Simulation summary

r2SCAN+U run on CuGeO₃ (copper metagermanate) (R3̄) finished: formation energy per atom = -1.43 eV/atom
Boltzmann equation in r2SCAN run on Mg₂RuO₄ (Fd3̄m), temperature: 300 finished: directionally averaged lattice contribution to the thermal conductivity at room temperature (DFT, r2SCAN) = 9.8 W/m·K, lattice thermal conductivity along the least conductive direction at room temperature (BTE, r2SCAN) = 9.84 W/m·K, κ_L anisotropy (max/min) at room temperature from the r²SCAN phonon BTE = 1.00, ⟨Γ/ω⟩ (phonon BTE, r2SCAN, 300 K) = 2.44 %, fractional contribution of intermode tunnelling to κ_ph at room temperature from the phonon Boltzmann equation in r2SCAN = 10.86 %
DFT (r2SCAN) run on Hf₃Ta₂Si₃B(213̄0) surface (P6₃/mcm) finished: electron work function = 4.45 eV
DFT (r2SCAN) run on Ti₅ZnB₃N₂ (Cmcm) finished: total magnetic moment per atom = 0.00 μB per atom
PBEsol, with HSE06's band energies run on w-boron nitride, carriers: holes finished: acoustic-phonon contribution to the hole resistivity, to the nearest 5% = 60 %, density of states effective mass m*_d of holes from HSE06 bands = 1.20 mₑ
DFT (r2SCAN) run on PON (phosphoryl nitride) (P4₁), (100) facet finished: specific surface energy = 1.37 J/m2
r2SCAN+U run on TiTa₂O₆ (P4₂/mnm) finished: bulk modulus B = 199 GPa
Boltzmann equation in r2SCAN+U run on CaCuPt2O6 (C2/m) finished: κ_C/(κ_P + κ_C) at room temperature (r2SCAN+U phonon BTE) = 1.00 %, mean relative phonon linewidth at room temperature (BTE, r2SCAN+U) = 0.70 %
r2SCAN, from the Fermi surface run on In₂MoS₂ (P6₃/mmc) finished: average plasma frequency = 6.53 eV
DFT (r2SCAN) run on Mg3Zr4N7 (R3) finished: total magnetic moment per atom = 0.00 μB per atom
DFT (r2SCAN) run on ReB₃ (rhenium triboride) (P6̄m2) finished: mean atomic volume = 8.4 Å^3/atom
DFT (r2SCAN) run on CaSe2 (Pa-3) finished: mean atomic volume = 28.4 Å^3/atom